Computed values

- trigonal LaYNi2P2 (P-3m1, No. 164), (0001) slab, terminated by a half layer of La, with NiP beneath: DFT (r2SCAN) surface energy 1.58 J m⁻²
- ferropseudobrookite (iron dititanate), (023) slab, O-terminated, with O, O and O beneath: r²SCAN+U surface energy 0.83 J m⁻²
- orthorhombic HgZnTe2 (Pmc21, No. 26), (010) slab, Te-terminated, with Zn beneath: r²SCAN+rVV10 surface energy 0.35 J m⁻²
- wakefieldite (yttrium orthovanadate), (100) slab, O-terminated, with YVO2 beneath: DFT (r2SCAN) surface energy 0.64 J m⁻²
- cubic CrGa4 (Im-3m, No. 229), (110) slab, terminated by a half layer of Ga, with CrGa2 beneath: DFT (r2SCAN) surface energy 1.59 J m⁻²
- stannite CZTSe, (001) slab, terminated by a half layer of Cu, with 2 Se beneath: DFT (r2SCAN) surface energy 0.33 J m⁻²
- C12H8Ag2FeN8 (C2/c), (010) surface, ending in half a plane of H over 2 C, 2 N, half a plane of H and 2 C: r²SCAN+rVV10 surface energy 0.24 J m⁻²
- Ga2SnTe (I-42d), (001) surface, ending in half a plane of Ga over SnTe: r²SCAN+rVV10 surface energy 0.77 J m⁻²
- trigonal ZnPtAsO6 (P-31c, No. 163), (10-12) slab, terminated by 2 O, with O beneath: DFT (r2SCAN) surface energy 0.94 J m⁻²
- orthorhombic La2Al2Ge (Cmcm, No. 63), (021) slab, La-terminated, with La and Al beneath: DFT (r2SCAN) surface energy 1.28 J m⁻²
- orthorhombic sodium aurate (NaAuO2) (Cmcm, No. 63), (100) slab, NaAuO2-terminated, with NaAuO2 beneath: DFT (r2SCAN) surface energy 0.29 J m⁻²
- orthorhombic Er2Cu2O5 (Pna21, No. 33), (100) slab, terminated by a half layer of O, with Cu, Er, a half layer of O, O, 2 O, Er, Cu, Cu, Er, 2 O, O, 2 O, Er, Cu, Cu, Er, 2 O, O, 2 O, Er, Cu, Cu, Er, 2 O and O beneath: DFT (r2SCAN) surface energy 1.34 J m⁻²